We ran r2SCAN on a Mg-on-Zr substitution neighboring a Mg-on-Zr substitution (MgZr–MgZr) in monoclinic ZrO₂ (ground-state structure at each charge state q) (remark: the pair may not be bound; not checked against measurements) and found that its V_rel (q = -4, E_F = VBM) is 6.2 Å^3, its defect relaxation volume in charge state -4 at E_F = E_CBM is 5.8 Å^3, its linear strain dependence of the formation energy under in-plane biaxial tension on (001), defect charge -4, Fermi level pinned at the valence band edge is -121 meV/% and its first derivative of the defect formation energy with respect to tensile strain, [100] uniaxial stress, q = -4, Fermi level pinned at the top of the valence band is -172 meV/%.
We ran r²SCAN+rVV10 on the polar Pca2₁ phase of HfO₂ with 6.25 cat.% Er and compensating vacancies on 1.56% of O sites ((111) film, equibiaxial strain -2%, one SQS realization (Hf₃₀Er₂O₆₃), lowest unconstrained path found for polarization switching in 32 f.u.) (remark: 4f levels left out) and found that its volume per cation site (TS) is 33.00 Å^3 and its computed band gap (at the transition state) is 3.7 eV.
We ran rev-vdW-DF2 on an ordered monolayer of the phosphonic acid C11H23O3P (R-PO(OH)2 → RPO3H* + H*, R = undec-10-enyl, H* on a surface anion) on pristine m-HfO₂(001) (2.53 × 10¹⁴ molecules/cm², 2 per cell) (remark: this kind of calculation missed its lab check; such tilts were far too large; protons moved, so the layer isn't quite the equation's product; includes a rearrangement of the surface) and found that its tail tilt ⟨θ⟩ from the surface normal is 62.5 deg.
When Zr on Si's site next to interstitial O in α-quartz SiO2 (P3221) (in its lowest form at each charge) is calculated with r2SCAN (remark: depends on the cell's size; not checked against measurements), the linear pressure coefficient of ε(-1/-2) − E_VBM is 40 meV/GPa and the pressure coefficient of the (-1/-2) transition level relative to the conduction band, as depth below the CBM is 53 meV/GPa.
We ran HSE06 on r²SCAN geometries on sulfur-doped In₂O₃ (Ia-3) containing 9.5×10²⁰ cm⁻³ of substitutional S_O (2.08% of that sublattice) (periodic dopants in charge state q = 0, undoped lattice parameters from r2SCAN, w/o SOC) (remark: not checked against measurements; other states lie between the host-like edges) and found that its computed doped-supercell band gap (filled to empty bands, sampled k-points) is 2.131 eV.
We ran B3LYP-D4/C-PCM on the transition state in the aqueous oxidation of the Ge-Ge bond of Ge(GeH3)3-GeH3 (a cluster model of germanium) by H2O2 with HF (3 further explicit waters, etchant at 1 mol/L, its parts already together, one-step oxidation; at this point: 2 Ge-O bonds form, Ge-Ge breaks, O-O breaks and H transfer) and found that its germanium–germanium separation along the bond to the leaving group is 2.582 Å, its magnitude of the imaginary wavenumber is 706 cm^-1, its internuclear distance of the nascent Ge–O bond is 2.601 Å and its forming bond–leaving group bond angle is 54 deg.
When a C atom (bonded to 3 H and B, and to Ni of the surface) of intact adsorbed BMe3 on clean (010)-oriented NiSi surface (Pnma convention, b shorter than a and c) (θ = 0.89 nm⁻²) is calculated with r²SCAN on r²SCAN+rVV10 geometries (remark: the thin slab distorts; the surface is metastable, as it has a lower form), the ground-state Bader charge of C is -0.66 e, the C Bader charge (core-hole state, incl. hole charge) is -1.36 e and the screening electrons gained by the adsorbate with the core hole (Bader count, which overstates charge transfer) is 0.56.
We ran RPBE ΔSCF on r²SCAN+rVV10 geometries on an In atom (in C2H6In; bonded to 2 C, and to 3 Cu of the surface) of the adsorbed product of the step InMe3 → InMe2* + Me* on uncovered (111) face of copper (θ = 1.14 nm⁻²) (remark: its lab check passed, but had no case like this; its calibration, in a metal, may not carry over; the product may have lower forms) and found that its E_B(In 3d5/2) (E_F = 0, calibrated to one experimental line) is 443.72 eV.
We ran rev-vdW-DF2 on the band of the C-C stretch of CH3 bonded to C (mixed with the rock of CH3 bonded to C; the 2nd highest in wavenumber of 4 such; one mode per cell) at the reacting site before the step O-SiH2(NHtBu)* + H2O → O-SiH2(OH)* + tBuNH2 (earlier: SiH2(NHtBu)2 binds at O-H and loses NHtBu as tBuNH2) on amorphous InGaZnO4 with 6.9 OH per nm² (1.2 nm² cell) (remark: not checked against measurements; one small patch, and a learned potential made the glass) and found that its absolute IR intensity A per cell (E-field perpendicular to the surface) is 0.1 km/mol.
We ran PBEsol on HSE06 geometries on a Pd-on-Si substitution (PdSi) in 4H-SiC (4H polytype, charge 0, spin 1, on the hexagonal site of Si, about Cs symmetry, nucleus: C with 3 Si at 1.86 to 1.89 Å and 1 Pd at 2.03 Å, 2.03 Å from the atom with the most spin, mean of 2 alike) (remark: the ground state is unsure) and found that its ¹³C Fermi contact term a is 4.25 MHz, its anisotropic ¹³C HFC A_aniso (A∥ = A_iso + 2A_aniso) is 4.69 MHz and its ∫(ρ↑ − ρ↓) dV over the atom's Voronoi cell is 0.128 electrons.
When a Ga atom (bonded to 5 O; to 4 O without the defect; 3.03 Å from the defect) at an O vacancy holding one H (charge +1; as H on metal; the missing O was bonded to 1 In and 2 Ga; nearest metals Ga at 1.8 Å, In at 2.3 Å, Ga at 3.0 Å, Ga at 3.6 Å and Ga at 3.7 Å) in a-InGaO (In:Ga = 1:5) is calculated with LAK on r²SCAN geometries (remark: such values missed their lab check; a learned potential made the glass; includes a lasting rearrangement of the glass), the C_Q (e²qQ/h) of ⁷¹Ga is -26.1 MHz.
We ran PBEsol on an ordered alloy with P on 1 of 16 Ru sites in Ru (P63/mmc) (neutral Ru15P cell of symmetry Pm) and found that its lattice constant a_avg expressed for the parent unit cell is 2.684 Å and its average c-axis length normalized to the host unit cell is 4.252 Å.
When diamond (Fd-3m structure) in which antimony substitutes for 3.12% of the carbon atoms (5.5×10²¹ impurities per cubic centimeter) (periodic dopants in charge state q = 0, undoped lattice parameters from r2SCAN, w/o SOC) is calculated with TASK on r²SCAN geometries (remark: the same calculation in HSE06 missed its lab check), the computed dopant-induced band-gap change ΔE_g between host-derived band edges is -0.538 eV.
When the polar Pca2₁ phase of HfO₂ with 6.25 cat.% La and compensating vacancies on 1.56% of O sites (ε = -1% (biaxial), (001) film, Hf₃₀La₂O₆₃ SQS supercell, uniform P reversal, oxygen moving across the cation planes via a Pbcm structure) is calculated with r²SCAN+rVV10, the mean anion travel with respect to the cation sublattice is 0.688 Å and the anion effective charge Z_eff averaged over its displacement is -2.02 e.
We ran HSE06 on H interstitial in amorphous In-Y-O (In:Y = 5:1) (E_F − E_CBM = 0, Δμ = 0 with respect to ½H₂) (remark: a learned potential made the glass; not checked against measurements) and found that its standard deviation of the defect formation energy across sites (q = +1) is 0.26 eV and its standard deviation σ of the site-resolved formation energies at charge -1 (hydridic H only at charge -1) is 0.35 eV.
We ran PBEsol on AlN with dual cation substitution by In (8.33%) and Gd (8.33%) in the layered-hexagonal (h-BN-type) phase, layers held planar (zero stress, one Al₄₀In₄Gd₄N₄₈ special quasirandom structure (SQS)) (remark: not checked against measurements) and found that its energy relative to the wurtzite phase is 238.4 meV per formula unit.
We ran HSE06+D3(BJ)//r²SCAN+rVV10 on Ta_6/β-Si₃N₄(101̄0), NH₂ density 4.5 nm⁻², NH density 4.5 nm⁻² (no chemical reaction with the support) (remark: the same calculation in r2SCAN+rVV10 missed its lab check; rests on an intact structure that is metastable against reacting with the surface; the flat form isn't level) and found that its energy of the heaped or upright form relative to the flat-lying form is -4.87 eV.
When an ordered monolayer of the carboxylic acid C7H5F9O2 (R-COOH → RCOO* + ½ H2, R = 1H,1H,2H,2H-perfluorohexyl) on unmodified TiN (100) surface (3.74 × 10¹⁴ molecules/cm², 2 per cell) is calculated with optB88-vdW on rev-vdW-DF2 geometries (remark: not checked against measurements), the grafting energy per molecule from the vapour onto the ungrafted surface (favourable when negative) is -3.05 eV.
We ran rev-vdW-DF2 on a bilayer of GaSe-type GaInSe2 (Se-Ga-In-Se from the bottom) on ZrSe2 in AbC BaaB stacking (sites labeled bottom to top, uppercase for anions and lowercase for cations, strained to the same lattice parameter) (remark: not checked against measurements; sensitive to the choice of valence shells) and found that its energy relative to AbC AccA stacking is 14.94 meV per unit cell and its interlayer distance between facing atomic planes is 3.153 Å.
When the bimolecular gas-phase insertion step SiCl₂ + Ti(CH₃)Cl₃ → Ti(SiCl₂CH₃)Cl₃ is calculated with r²SCAN-D4//ωB97X-D3(BJ) (remark: the same calculation in ωB97M-V missed its lab check on activation energies), the H(TS) − H(separated reactants) at 298 K on the singlet (S = 0) surface is 0.1 kJ mol⁻¹.
When Au at the Σ13 (431)[1̄11] symmetric tilt grain boundary in bcc Mo (one segregated atom for every 1.01 nm² of boundary) is calculated with r2SCAN (remark: not checked against measurements), the surface binding energy of the solute relative to a substitutional site in bulk Mo, negative for binding, at the most stable site on either fracture surface is -2.17 eV.
When a Hf-on-Al substitution neighboring a missing O atom (HfAl–VO) in α-Al₂O₃ (ground-state structure at each charge state q) is calculated with r2SCAN (remark: not checked against measurements), the V_rel (q = +1, E_F = VBM) is 6.4 Å^3, the defect relaxation volume in charge state +1 at E_F = E_CBM is 14.4 Å^3, the linear strain dependence of the formation energy under in-plane biaxial tension on (001), defect charge +1, Fermi level pinned at the valence band edge is -124 meV/%, the strain sensitivity of the defect formation energy under [100] uniaxial tensile stress, signed minimum over orientations (q = +1, Fermi level at VBM) is -46 meV/% and the upper limit over orientations of the formation energy vs. tensile strain slope, uniaxial stress along [100], charge +1, Fermi energy at the valence band edge is -40 meV/%.
When SiH₄/C54-TiSi₂(111) (Si termination, CH₃ precoverage 10.3 nm⁻²) (in-plane cell area 1.36 nm²) is calculated with RPBE//rev-vdW-DF2 (remark: the same calculation in rev-vdW-DF2 missed its lab check on clean surfaces; the surface itself rearranges; the layer has a lower arrangement that the search missed; may include a further rebuilding of the surface), the binding energy to the surface (negative if bound) is 0.10 eV.
We ran r²SCAN+rVV10 on a free-standing (011) slab of polar orthorhombic (Pca21) Hf₀.₅Zr₀.₅O₂ with 8 cation layers (polar direction c, Hf/Zr/Hf/Zr plane sequence, each surface loses 3 O and gains as many NH per 37 Å² cell) (remark: not checked against measurements; includes the effect of the field from its faces' net charge; the bare film is only metastable; it may have no barrier to the lower form; only metastable) and found that its substitution energy relative to the clean slab, per O replaced by NH, with NH₃ as reactant and H₂O as by-product (negative if exothermic) is 0.983 eV.
We ran HSE06 on r²SCAN geometries on an In atom (bonded to 6 O; 3.95 Å from the defect) at an O vacancy (charge 0; the missing O was bonded to 1 In and 2 Ga; nearest metals Ga at 1.3 Å, In at 1.9 Å, Ga at 2.0 Å, Zn at 3.3 Å and Ga at 3.4 Å) in a-In–Ga–Zn–O with cation ratio In:Ga:Zn = 1:4:1 (remark: such values missed their lab check, which had only other elements; a learned potential made the glass) and found that its ¹¹⁵In quadrupole coupling C_Q (eQV_zz/h) is -175 MHz.
We ran PBEsol on HSE06 geometries on F on O's site next to N on O's site in rutile SnO2 (P42/mnm) (charge +1, spin 1/2, about C2v symmetry, nucleus: Sn with 5 O at 2.03 to 2.07 Å and 1 N at 2.15 Å, 2.15 Å from the atom with the most spin) (remark: the isotropic part lacks core polarization) and found that its isotropic ¹¹⁹Sn hyperfine coupling constant A_iso is 238 MHz and its anisotropic part (A∥ − a)/2 of the ¹¹⁹Sn hyperfine interaction is 6.54 MHz.
When an ordered monolayer of the phosphonic acid C12H24F3O3P (R-PO(OH)2 → RPO3H* + ½ H2, R = 12,12,12-trifluorododecyl) on clean Rh(111) single-crystal surface (3.22 × 10¹⁴ molecules/cm², 1 per cell) is calculated with r²SCAN+rVV10 on rev-vdW-DF2 geometries (remark: not checked against measurements), the grafting energy per molecule from the vapour onto the ungrafted surface (favourable when negative) is -2.72 eV and the work function of the bare surface is 5.26 eV.
We ran r²SCAN on r²SCAN+rVV10 geometries on γ-InSe (R3m) doped with Si on 2% of the In sites (3.4×10²⁰ cm⁻³) (bulk layered crystal, periodic array of neutral dopants, site beside 3 Se and 1 In (in its layer's lower half, along z), at the undoped r2SCAN+rVV10 lattice, site symmetry 3m) (remark: not checked against measurements; another form is close in energy, and other methods may prefer it) and found that its Δ(E_F − E_CBM) on switching on spin-orbit coupling for the pristine host in the rigid-band approximation (RBA) at the same n-type carrier density is -0.003 eV.
When an Al-on-La substitution neighboring an Y-on-La substitution (AlLa–YLa) in hexagonal La₂O₃ (charge +1, spin 1/2, about C1 symmetry, nucleus: La with 7 O at 2.37 to 2.87 Å, 2.58 Å from the atom with the most spin) is calculated with r²SCAN on HSE06 geometries (remark: a lower, rearranged state exists), the ∫(ρ↑ − ρ↓) dV over the atom's Voronoi cell is -0.006 electrons.
When Co(EtCp)2 adsorbed on Si-terminated CoSi2(111) precovered with 4.7 I per nm² (1.49 nm² cell) is calculated with optB88-vdW//rev-vdW-DF2 (remark: the same calculation in rev-vdW-DF2 missed its lab check on clean surfaces; includes a transfer of charge that depends on the cell, and is probably overstated), the binding energy to the surface (negative if bound) is -1.84 eV and the coverage-induced change in adsorption energy from the clean surface (positive if weaker) is 0.10 eV.
We ran HISS on a Si dangling bond (backed by three Si, a centre of the Pb family) with added O near the interface of SiO₂/Si(001) interface (model 3) (at a depth of 0.9 Å in the Si from interface 1) (remark: one site in one model; the site was built around H, so may be tight; a lower structure may be missing; the passivant also bonds to other atoms; includes a wider rearrangement of the stack; not checked against measurements) and found that its energy gain on capture of a free O atom (positive if bound) without change of the charge state +1 is 7.82 eV and its binding energy relative to an isolated O atom with the Fermi level at the Si valence band maximum (positive = bound) is 7.82 eV.
When Ag on Si's site in Si2CN4 (Aea2) is calculated with DD-RSH-CAM, the luminescence band width at 300 K for capture of a hole by the defect with charge -3 is 0.67 eV.